First-principles data

Mg2Be8C5 [I4/mmm] was studied in DFT (r2SCAN), where its formation energy equals -0.1 eV per atom. Within DFT (r2SCAN), Cu as a dilute alloying solute in HfZr2N2 [R-3m] is found to have a heat of solution of Cu of 1.87 eV, a heat of solution of Cu at saturation of 2.32 eV, a change of volume by one atom of Cu of 11.1 Å³ and an excess of the heat at saturation over that from the element of 0.45 eV. The (10-10) surface of Ta3IrAl2 [P6/mmm] was studied in DFT (r2SCAN), where its work function equals 4.5 eV. PdCu3Zn2 [C2/m] was studied in DFT (r2SCAN), where its formation energy equals -0.2 eV per atom. RbBaZrNbO6 [F-43m] was studied in DD-RSH-CAM with spin-orbit coupling, where its calculated excess of the least direct gap over the band gap by DD-RSH-CAM equals 0.00 eV. the Ga2HfSe4 (11-20) surface [P3m1] was studied in DFT (r2SCAN), where its surface energy equals 0.7 J/m². the Tl3ScIn2Se6 (10-13) surface [P-3m1] was studied in r²SCAN+rVV10, where its surface energy equals 0.4 J/m². ordered PbZr0.2Ti0.8O3 [Cmm2] was studied in a search for hops corrected in HSE06 (with a learned potential, which alone relaxed some or all structures) (remark: here with no correction for the supercell's size), where its migration barrier for interstitial Cu along the easiest path, by HSE06 equals 0.81 eV. La2AgSb3O11 [Pn-3] (ion: O, by: vacancy, directions: 1) was studied in a learned potential (on structures that it relaxed and DFT didn't), where its migration barrier for O by vacancies along the easiest path, by a learned potential equals 3.06 eV. K2SiO3 [Cmce] was studied in DFT (r2SCAN), where its density equals 2.72 g/cm³, its energy above competing phases equals -30 meV/atom and its cohesive energy equals 5.02 eV/atom. Experimentally, K2SiO3 (orthorhombic) has a density of 2.417 g/cm³. Within r²SCAN+U, Ca4Fe14O25 [P321] is found to have a largest atomic moment of 3.97 μB, a magnetisation of 0.47 T and a lead of parallel spins over the best other order of -162 meV per magnetic atom. Within r²SCAN+rVV10, TeO2 [Ia-3] is found to have a density of 5.76 g/cm³, an energy above competing phases of 71 meV/atom and a cohesive energy of 3.77 eV/atom. Measurements on TeO2 (P41212) find a cohesive energy of 241.8 kcal/mol. Measurements on TeO2 (paratellurite, P41212) find a density of 5.9 g/cm³ (single crystal, 293 K). Within DFT (r2SCAN), the (121) surface of Ba12Zn12PdZrS28 [I4/m] (remark: may be polar) is found to have a surface energy of 0.6 J/m². NiPd3Si4 [C2/m] was studied in DFT (r2SCAN), where its net magnetic moment equals 0.0 μB per atom. Within DFT (r2SCAN), ScAg12 [Im-3] is found to have a formation energy of 0.0 eV per atom. Na3LiGa3Ge3O12(OH) [R3c] was studied in DFT (r2SCAN), where its shear modulus equals 21 GPa and its Young's modulus equals 55 GPa. Within r²SCAN+rVV10, KGe4Nb16Te16 [P4/m] is found to have a bulk modulus of 27 GPa. Within DFT (r2SCAN), ordered Mg0.5Zn0.5CN2 [I2_12_12_1] is found to have a volume of 13 Å³ per atom. Within r²SCAN+rVV10, La2O2(CN2) [P-3m1] is found to have a net magnetic moment of 0.0 μB per atom. the MgGa2SnN4 (111) surface [P-42_1c] was studied in DFT (r2SCAN) (remark: may be polar), where its surface energy equals 2.4 J/m². Within HSE06+D3, ScInO3 [R-3] is found to have a formation energy of -2.7 eV per atom. the NiTi2S4 (103) surface [C2/m] was studied in DFT (r2SCAN), where its adsorption energy of whole H2 in r2SCAN equals -0.06 eV. Sc2Hf3B2C4 [P6_3/mmc] was studied in DFT (r2SCAN), where its bulk modulus equals 207 GPa. Within DFT (r2SCAN), LiTiWSbO8 [P-42_1m] is found to have a formation energy of -2.4 eV per atom. Within DFT (r2SCAN), Si39C41 [I-4] is found to have a volume of 10 Å³ per atom. MnNiAl2 [P4/mmm] was studied in DFT (r2SCAN), where its formation energy equals -0.5 eV per atom. the double perovskite Ba2MgWO6 (210) surface was studied in DFT (r2SCAN), where its surface energy equals 1.2 J/m². the Nb3Ga2B4 (001) surface [Immm] (slab: large) was studied in RPBE, where its adsorption energy of H by RPBE equals -0.23 eV. Ge2VO6 [Cmmm] was studied in r²SCAN+U, where its volume equals 9 Å³ per atom. Within DFT (r2SCAN), C_i in Hf3TaPd5 [P4/nmm] is found to have a binding energy of one added C atom of 0.74 eV, a volume that one added C atom takes up of 7.0 Å³ and a change of the cell's net moment with one C atom added of 0.00 μB. Al2Te2Se [Cmc2_1] was studied in optB88-vdW, where its density equals 4.24 g/cm³ and its energy above competing phases equals 28 meV/atom. Ca2Hg2N [R-3m] was studied in r²SCAN+rVV10, where its net magnetic moment equals 0.0 μB per atom.